Calculated properties

A neutral Te vacancy in Au2AgAlTe4 in I-42m (32-atom cell, from the pure elements) was studied in PBEsol, where its formation enthalpy equals 1.22 eV.
A neutral Mg-on-Pt antisite in MgPtPdAg in Pmmm, No. 47 (32 atoms/cell) was studied in HISS, where its density of states within about 0.4 eV of the Fermi energy equals 0.216 states/eV per atom.
A (100)-oriented surface of Ti7Rh in Immm, No. 71 (7.7-Å-thick slab) was studied in HSE06 (remark: doubtful: it includes the strain energy of another functional's geometry), where its surface energy equals 2.11 J/m2.
Cs5AuAs2 in R-3m, No. 166 was studied in SOGGA11, where its formation energy per atom equals -0.08 eV/atom.
Within HSE06, Cl replacing I in Li2YO6I in R-3, No. 148 (site fraction 1/4) is found to have a calculated largest eigenvalue gap in the neighborhood of the Fermi level of 3.483 eV and a calculated HOMO-LUMO gap of 3.483 eV.
Neutral N in an interstitial position in ZrV6Sn4 in C2/m, No. 12 (supercell size: 33 atoms, reference: pure elements) was studied in HSE06 (remark: doubtful: it includes the strain energy of another functional's geometry), where its formation enthalpy equals -1.92 eV.
Mn replacing Ti in ilmenite nickel titanium trioxide in R-3, No. 148 (with 25% manganese) was studied in PBEsol (remark: not the ground state), where its net magnetic moment of the simulation cell (spin only) equals 11 μB and its maximum local spin moment equals 2.604 μB.
Within PBEsol, Cu3SbTe4 in I-42m, No. 121 is found to have an elastic stiffness c33 of 73.29 GPa, an elastic stiffness c44 of 24.96 GPa, a Poisson's ratio from the Hill-averaged bulk and shear moduli of 0.355, a polycrystalline P-wave velocity of 3.617 km/s, a transverse acoustic velocity vT in polycrystalline form of 1.715 km/s and a θD^el of 191.1 K.
Within HSE12, a (110)-oriented surface of NbNiCuAl in F-43m, No. 216 (10.6-Å-thick slab) is found to have a calculated VBM–CBM gap of 0.00 eV.
A (10-11)-oriented surface of Cu2HfP2 in P-3m1, No. 164 (8.6-Å-thick slab) was studied in r²SCAN, where its surface energy equals 1.78 J/m2.
Within PBEsol, YNbSi in P4/nmm, No. 129 is found to have a formation energy per atom of -0.68 eV/atom.
Within M06-SX, Ag substituting for Al (site 1 of 3) in Al4CO4 in Cmc21 (1 in 24) is found to have a calculated largest eigenvalue gap in the neighborhood of the Fermi level of 3.091 eV.